DFT results

Compound  Space group  Method  Result
K2PdP2  Cmcm  HSE06  computed band gap 0.00 eV
RhNiSr  Imma  r2SCAN  volume 17.8 Å³ per atom
NiCaC$_2$  P1  PBE  volume 12.7 Å³ per atom
K2PtH6  Fm-3m  r2SCAN  computed least direct gap 4.48 eV
CrRbCsO$_4$  P3m1  r2SCAN  volume 20.6 Å³ per atom
Ag$_2$SbAsS$_4$  P1  r2SCAN+rVV10  computed least direct gap 1.43 eV
Fe$_3$Na$_2$O$_8$  C2/m  r2SCAN  largest atomic moment 2.30 μB; magnetisation 0.16 T; lead of parallel spins over the best other order -38 meV per magnetic atom
Au$_2$BaSi$_2$  I4/mmm  r2SCAN  volume 21.3 Å³ per atom